Simulation summary

## bare amorphous Al₂O₃, one impact of a neutral 35 eV Ar atom, along the surface normal, targeted 0.1 Å off the highest Al atom, path 0.10 Å from Al (0.5 Å below the top) and 1.69 Å from O (at the top), 0 K slab, depth zero at the host's highest atom, positive downward
r2SCAN molecular dynamics results
remark: one trajectory, not a mean; a learned potential made the glass
ΔPE at 1 fs: -0.03 eV
ΔPE at 6 fs: -0.03 eV
ΔPE at 11 fs: 0.24 eV
ΔPE at 16 fs: 2.47 eV
ΔPE at 22.3 fs: 17.67 eV
ΔPE at 46.6 fs: 17.01 eV

## bare Cu(111), one impact of a neutral 5 eV F atom, incident along the normal, on a line that passes 0.71 Å from Cu at the top and 1.90 Å from Cu at the top, slab at 0 K, depths below the host's highest atom, negative above it
r2SCAN molecular dynamics results
remark: the total energy wasn't well conserved; one trajectory, not a mean
ΔPE at 44.3 fs: -2.22 eV
ΔPE at 53.5 fs: -1.36 eV
ΔPE at 159.4 fs: 0.00 eV
ΔPE at 336.9 fs: -1.38 eV
ΔPE at 482.2 fs: -1.67 eV
ΔPE at 686.2 fs: -2.13 eV

## clean Si₀.₅Ge₀.₅(100) with the p(2×2) buckled-dimer reconstruction, recoil ejection of Ge from the surface, PKA: Ge with 3 Ge–Si bonds to the surface, depth from topmost atom: 0.05 Å, E_PKA = 8.459 eV, direction: outward normal, cell: 1.22 nm², temperature: 0 K, one trajectory
r2SCAN molecular dynamics results
ΔPE at 10.69 fs: 0.64 eV
ΔPE at 23.09 fs: 2.12 eV
ΔPE at 37.33 fs: 3.61 eV
ΔPE at 51.22 fs: 4.56 eV
ΔPE at 70.45 fs: 5.30 eV
ΔPE at 92.23 fs: 5.74 eV

## aminated monoclinic HfO2(001), with 3.8 bridging NH2 and 3.8 bridging OH per nm², then modified (added HF: 0.9 per nm²), recoil ejection of F from the surface, PKA: F with 2 F–Hf bonds to the surface, depth from topmost atom: 1.60 Å, E_PKA = 10.18 eV, direction: outward normal, cell: 1.06 nm², temperature: 0 K, one trajectory
r2SCAN molecular dynamics results
remark: the fragment may still share charge with the slab where its flight was stopped
ΔPE at 42.93 fs: 4.47 eV
ΔPE at 49.37 fs: 4.84 eV
ΔPE at 57.42 fs: 5.12 eV
ΔPE at 65.81 fs: 5.29 eV
ΔPE at 74.47 fs: 5.60 eV

## β-Si₃N₄(0001) carrying 6.0 Si–H/nm² and 6.0 NH/nm², one impact of a neutral 25 eV Ar atom, θ = 0° from the surface normal, impact parameter b = 0.10 Å (H, height 0.6 Å) and 0.53 Å (N, depth 0.2 Å), T_slab = 0 K, depth = 0 at the topmost host atom, negative above
r2SCAN molecular dynamics results
remark: one trajectory, not a mean
ΔPE at 1.2 fs: -0.03 eV
ΔPE at 7.1 fs: 0.04 eV
ΔPE at 13 fs: 0.97 eV
ΔPE at 19.8 fs: 5.38 eV
ΔPE at 26.2 fs: 10.50 eV
ΔPE at 28.6 fs: 11.09 eV

## rearranged form of amorphous SiO2 with F, recoil ejection of SiF from the surface, kick along the outward normal to the group SiF as a whole, which has 3 Si-O bonds to the surface and whose Si lies 1.22 Å below the highest atom, 1.45 nm² cell at 0 K, one trajectory after a recoil of 23.14 eV
r2SCAN molecular dynamics results
remark: a learned potential made the glass
ΔPE at 5.57 fs: 2.83 eV
ΔPE at 11.29 fs: 6.90 eV
ΔPE at 18.46 fs: 10.42 eV
ΔPE at 26.48 fs: 12.61 eV
ΔPE at 37.3 fs: 14.54 eV
ΔPE at 50.9 fs: 16.38 eV

## bare amorphous InGaZnO₄, one impact of a neutral 35 eV Ar atom, normal incidence, impact parameters 0.86 Å to O (2.0 Å deep) and 1.02 Å to Zn (2.0 Å deep), slab at 0 K, depth measured from the topmost host atom, positive inward
r2SCAN molecular dynamics results
remark: one trajectory, not a mean; a learned potential made the glass
ΔPE at 1 fs: -0.04 eV
ΔPE at 6 fs: -0.06 eV
ΔPE at 11 fs: 0.21 eV
ΔPE at 16.1 fs: 2.78 eV
ΔPE at 21.7 fs: 14.43 eV
ΔPE at 24.7 fs: 19.07 eV

## initially bare MgO(100), then modified (O replaced by 2 F: 11.4 per nm²), recoil ejection of MgF4 from the surface, kick along the outward normal to the group MgF4 as a whole with ligands that it shared with its neighbours, which has 1 Mg-F and 7 F-Mg bonds to the surface and whose Mg lies 0.45 Å below the highest atom, 1.41 nm² cell at 0 K, one trajectory after a recoil of 23.88 eV
r2SCAN molecular dynamics results
remark: the fragment may still share charge with the slab where its flight was stopped
ΔPE at 70.64 fs: 15.00 eV
ΔPE at 83.99 fs: 14.85 eV

## surface obtained by adding 11.2 O atoms per nm² to the bare (100) face of TiN, recoil ejection of O from the surface, outward normal impulse on an outermost oxygen atom bound to the surface via 2 titanium neighbors, recoil energy 10.04 eV, one trajectory in a 0.71 nm² simulation cell at 0 K
r2SCAN molecular dynamics results
ΔPE at 67.96 fs: 8.43 eV

## bare p(2×2) buckled-dimer (100) surface of silicon modified by adding 10.2 hydrogen atoms per square nanometer, recoil ejection of H from the surface, 1.18 nm² slab at 0 K, outermost H with 1 bond to substrate Si, launched at 3.694 eV along the outward normal, single run
r2SCAN molecular dynamics results
ΔPE at 2.14 fs: 1.09 eV
ΔPE at 4.94 fs: 2.46 eV
ΔPE at 9.15 fs: 3.10 eV
ΔPE at 15.17 fs: 3.37 eV

## clean Al(111) + 10.9 Cl/nm², recoil ejection of AlCl from the surface, kick along the outward normal to the group fragment of 1 Al and 1 Cl as a whole with ligands that it shared with its neighbours, which has 7 Al-Al and 1 Cl-Al bonds to the surface and whose Al lies 5.66 Å below the highest atom, 0.83 nm² cell at 0 K, one trajectory after a recoil of 3.125 eV
r2SCAN molecular dynamics results
ΔPE at 192.46 fs: 2.16 eV
ΔPE at 254.79 fs: 2.49 eV
ΔPE at 317.13 fs: 2.43 eV
ΔPE at 367.77 fs: 2.40 eV
ΔPE at 418.42 fs: 2.35 eV
ΔPE at 472.96 fs: 2.29 eV

## (2×1) O overlayer of 0.5 ML coverage on Mo(110), O in threefold hollows, one impact of a neutral 50 eV Ar atom, polar angle 75° from the surface normal, flight line 1.74 Å from O 1.1 Å over the top and 1.92 Å from O 1.1 Å over the top, slab temperature 0 K, depth = distance below the highest host atom, negative if above
r2SCAN molecular dynamics results
remark: one trajectory, not a mean
ΔPE at 0.8 fs: -0.03 eV
ΔPE at 5 fs: 0.01 eV
ΔPE at 9.2 fs: 0.11 eV
ΔPE at 13.4 fs: 0.20 eV
ΔPE at 17.6 fs: 0.18 eV
ΔPE at 21.8 fs: 0.08 eV